First-principles data

Within DD-r2SCAN, Pb substituting for Si in quartz (silicon dioxide) in P3221 (spin magnetic moments of 1 and 0 μB in charge states -1 and -2, respectively) (remark: such values missed their lab check) is found to have a vertical PL energy, conduction band electron captured by the defect at q = -1 of 1.92 eV, a vertical photoionization energy for electron emission from charge state -2 of 6.01 eV, a classical (Franck-Condon) emission energy for radiative hole capture at charge -2 of 4.57 eV and a vertical hole photoionization energy of the defect in charge state -1 of 8.66 eV.
the formation of solid ruthenium from RuO4(g) and 4 CO(g) with release of 4 CO2(g) was studied in ωB97M-V with measured sublimation enthalpies (remark: this method missed its lab check), where its ΔH_rxn(298 K) equals -11.37 eV.